First-principles data

compound & space group & method & result \\
\hline
IrSr2Rb2O6 & C2/m & r²SCAN & absolute value of eQV_zz/h at the strontium nucleus 65.0 MHz; maximum strontium nuclear quadrupole resonance (NQR) frequency 10.7 MHz \\
NiFe4Ge2 & R-3m & r²SCAN & absolute value of eQV_zz/h at the germanium nucleus 20.6 MHz; maximum germanium nuclear quadrupole resonance (NQR) frequency 3.43 MHz \\
Ca2RhCuGa & Imm2 & r²SCAN & absolute value of eQV_zz/h at the gallium nucleus 36.8 MHz; maximum gallium nuclear quadrupole resonance (NQR) frequency 19.1 MHz \\
Al4MnZnSe8 & P-4 & r2SCAN+rVV10 & absolute value of eQV_zz/h at the manganese nucleus 6.60 MHz; maximum manganese nuclear quadrupole resonance (NQR) frequency 1.98 MHz \\
SnTiGaCl6 & C2 & r2SCAN+U+rVV10 & absolute value of eQV_zz/h at the titanium nucleus 30.2 MHz; maximum titanium nuclear quadrupole resonance (NQR) frequency 6.47 MHz; Vzz(Sn) 6.00 ×10²¹ V/m²; quadrupole asymmetry parameter for tin 0.96 \\
Ga4Au5Sr2 & Fmmm & r²SCAN & absolute value of eQV_zz/h at the gallium nucleus 26.7 MHz; maximum gallium nuclear quadrupole resonance (NQR) frequency 14.7 MHz \\
C14H18Cl2N2O2 & P-1 & r2SCAN+rVV10 & absolute value of eQV_zz/h at the nitrogen nucleus 3.46 MHz; maximum nitrogen nuclear quadrupole resonance (NQR) frequency 2.91 MHz; Vzz(Cl) 33.5 ×10²¹ V/m²; quadrupole asymmetry parameter for chlorine 0.03; absolute value of eQV_zz/h at the chlorine nucleus 66.1 MHz; maximum chlorine nuclear quadrupole resonance (NQR) frequency 33.0 MHz \\
GaBiTeO6 & P-31c & r²SCAN & absolute value of eQV_zz/h at the gallium nucleus 8.84 MHz; maximum gallium nuclear quadrupole resonance (NQR) frequency 4.42 MHz; Vzz(Te) 2.97 ×10²¹ V/m²; quadrupole asymmetry parameter for tellurium 0.00; Vzz(O) 9.91 ×10²¹ V/m²; quadrupole asymmetry parameter for oxygen 0.95 \\
Hf3V2Ga3 & P63/mcm & r²SCAN & absolute value of eQV_zz/h at the vanadium nucleus 4.46 MHz; maximum vanadium nuclear quadrupole resonance (NQR) frequency 0.956 MHz; Vzz(Ga) 6.00 ×10²¹ V/m²; quadrupole asymmetry parameter for gallium 0.17; absolute value of eQV_zz/h at the gallium nucleus 24.8 MHz; maximum gallium nuclear quadrupole resonance (NQR) frequency 12.5 MHz \\
HfCsHTe2 & P2_1/m & r2SCAN+rVV10 & absolute value of eQV_zz/h at the hafnium nucleus 1680 MHz; maximum hafnium nuclear quadrupole resonance (NQR) frequency 359 MHz; Vzz(H) 0.80 ×10²¹ V/m²; quadrupole asymmetry parameter for hydrogen 0.15; absolute value of eQV_zz/h at the hydrogen nucleus 0.055 MHz; maximum hydrogen nuclear quadrupole resonance (NQR) frequency 0.043 MHz \\
MnCrMo & Imma & r²SCAN & absolute value of eQV_zz/h at the chromium nucleus 6.47 MHz; maximum chromium nuclear quadrupole resonance (NQR) frequency 3.43 MHz; Vzz(Mn) 1.05 ×10²¹ V/m²; quadrupole asymmetry parameter for manganese 0.78; absolute value of eQV_zz/h at the manganese nucleus 8.41 MHz; maximum manganese nuclear quadrupole resonance (NQR) frequency 2.31 MHz \\
HfPdPt6 & P4/mmm & r²SCAN & absolute value of eQV_zz/h at the palladium nucleus 53.7 MHz; maximum palladium nuclear quadrupole resonance (NQR) frequency 16.1 MHz \\